Calculated properties

* MgAuAl intermetallic in No. 216: PBE formation energy -0.4 eV per atom
* Hf3Zr2B4N in No. 160: PBEsol volume 13 Å³ per atom
* MgZnSiGeO6 in R3, +0.5% uniaxial strain along [0001]: PET-OMat-S (machine-learned potential) volume 10 Å³ per atom
* FeNbS2Se2 in P-6m2: rVV10 density of states within about 0.2 eV of the Fermi level 0.708 states/eV per atom, spin polarisation near the Fermi level -16.71 %, largest spin moment on one atom 1.631 μB